Computed values

[r²SCAN+rVV10] a-HfO₂ with a surface OH coverage of 6.7 per nm², reaction O-H* + Hf(NEtMe)4 → O-Hf(NEtMe)3* + HNEtMe (Hf(NEtMe)4 = tetrakis(ethylmethylamido)hafnium) at a full inhibitor layer of ethanol (bound by EtOH + OH* → C2H5O* + H2O; 5.9 per nm²), less one molecule per cell,, 1.19 nm² of surface per supercell (remark: not checked against measurements; one patch of a glass that a learned potential made): transition-state energy (relative to the separated reactants) = 1.22 eV, shift of the transition-state energy by the inhibitor (inhibited less uninhibited surface, each at its best site) = 3.38 eV, reaction energy (from the separated reactants to the adsorbed products) = 0.29 eV, reaction energy (from the separated reactants to the separated products) = 0.26 eV